{"compound": "diffusion of the pair of substitutional Al and a vacancy on Si sites along the coincidence interface of tetragonal WSi2(110) with Ti-terminated TiN(111)", "system": "domain-matched at 4:9 surface unit cells, 0.2° twist, TiN carrying strains of 1.2% and 0.4%", "method": "RPBE", "remark": "the same calculation in r2SCAN missed its lab check; an idealized interface", "ΔE_seg (reference: same defect in bulk WSi₂, negative = segregation favored) [eV]": -0.36}